Calculations on intermetallic RhPt₂Cu (space group P4/mmm) with DFT-r2SCAN yield a maximum atomic magnetic moment μ_max of 1.11 μB, a magnetization of 0.38 T, an abs(P(EF)) of 8 % and an energetic preference for ferromagnetism over the lowest-lying alternative ordering of 24 meV per magnetic atom.
With DFT-r2SCAN, we obtain for SrZn12 (space group Fm-3c) a shear modulus μ of 54 GPa and an elastic modulus of 133 GPa.
With r²SCAN+rVV10, we obtain for strontium copper silicide (SrCuSi) (space group P6₃/mmc) an E_form of -0.38 eV atom⁻¹.
Calculations on intermetallic LaMgCo₄ (space group F4̄3m) with DFT-r2SCAN yield an E_form of 0.10 eV atom⁻¹.
With r²SCAN+U, scaled to measurement, we obtain for SrYMgTaO6 (space group P21) a Mn²⁺ emission energy (r2SCAN+U) of 1.68 eV.
Calculations on bismuth gold telluride (Bi₄AuTe₃) (space group R3̄m) with r²SCAN+rVV10 yield a magnetic moment of 0.00 Bohr magnetons per atom.
With DFT-r2SCAN, we obtain for cadmium gallium sulfide (Cd₃Ga₂S₆) (space group Fdd2) an E_form of -0.80 eV atom⁻¹.
Calculations on a (001)-oriented In₆KSbAs₄Te₂ surface (space group P4̄m2) with DFT-r2SCAN (remark: may be polar) yield a specific surface energy of 0.60 J m-2.